optB86b-vdW run on Rb2HgCl2F2 (#139) finished: computed band gap = 2.16 eV
r2SCAN+D4 run on TiTe5 (021) (#63) finished: work function = 4.60 eV
r2SCAN+rVV10 run on Li2SrGeTe4 (I-42m) (remark: no self-trapped carrier was found) finished: electron self-trapping energy = 0.00 eV
r²SCAN run on Tm3Cu3Bi4 (#220) (remark: 4f moments left out) finished: net moment = 0.00 μB per atom
BEEF-vdW, on RPBE's structures run on Zr5Si3N (11-22) (#193) finished: adsorption energy of O by BEEF-vdW = -2.82 eV
r2SCAN+U run on CaLaFeSbO6 (#1) finished: volume = 12.7 Å³ per atom
r²SCAN run on Hf4S (#13) finished: net moment = 0.00 μB per atom
the study of doping limits (r2SCAN+rVV10, against HSE06's band edges) run on Y2TeSe2 (#71) finished: n-type doping limit below the conduction-band bottom = -0.568 eV, p-type doping limit above the valence-band top = 0.59 eV
LDA run on MgAgAs-type YAuPb finished: density = 11.02 g/cm³, energy above competing phases = -67 meV/atom, states at Fermi level = 0.05 per eV per atom
r²SCAN run on ScCoGa4 (Cmcm) finished: bulk modulus = 106 GPa
r²SCAN run on NaCl-type LuBi finished: volume = 29.8 Å³ per atom
RPBE run on Ti8C3N (01-12) (#166), slab: large finished: adsorption energy of Cl by RPBE = -2.464 eV
r2SCAN+rVV10 run on NaCuZrSe3 (101) (#62) finished: surface energy = 0.56 J/m²
HSE run on CuCrP2S6 (#14) finished: computed least direct gap = 2.32 eV
r²SCAN run on Ca3PtBi2 (Pnma), neutral Ca vacancy, Ca-rich finished: defect formation energy = 2.53 eV
r2SCAN+rVV10 run on Zr5In3Si (#193) finished: density = 7.17 g/cm³, energy above competing phases = 24 meV/atom, cohesive energy = 5.30 eV/atom, states at Fermi level = 0.58 per eV per atom
r²SCAN run on Gd7TmMo12O48 (#8) (remark: 4f moments left out; the magnetic order is undecided) finished: largest atomic moment = 6.86 μB, magnetisation = 0.07 T, lead of parallel spins over the best other order = 0.0 meV per magnetic atom
r2SCAN+rVV10 run on Sc2TiO5 (#63) finished: volume = 12.4 Å³ per atom
r²SCAN run on CsCa(CO3)F (#189) finished: density = 3.70 g/cm³, energy above competing phases = -28 meV/atom, cohesive energy = 5.44 eV/atom
r2SCAN+rVV10, against HSE06's band edges run on ZrSnO3 (#148), Co_i center finished: defect's donor level, below the conduction-band bottom = 1.03 eV, defect's acceptor level, above the valence-band top = 1.94 eV, defect's deepest level, from the nearer band edge = 1.03 eV
r²SCAN run on 6-MnP4, H_i center finished: binding energy of one added H atom = -0.71 eV, volume that one added H atom takes up = 6.0 Å³, change of the cell's net moment with one H atom added = 1 μB
r²SCAN run on Ni5RhIn3Ge3 (#25) (remark: the magnetic order is undecided) finished: largest atomic moment = 0.16 μB, magnetisation = 0.04 T, size of the spin polarisation at Fermi level = 18 %, lead of parallel spins over the best other order = 0.0 meV per magnetic atom
r²SCAN run on Cu4MnTe4 (#12) finished: density = 6.74 g/cm³, energy above competing phases = 48 meV/atom, cohesive energy = 3.25 eV/atom, states at Fermi level = 0.43 per eV per atom
r²SCAN run on Fe2Ni5Ga (012) (#69) finished: adsorption energy of whole H2O in r2SCAN = -0.56 eV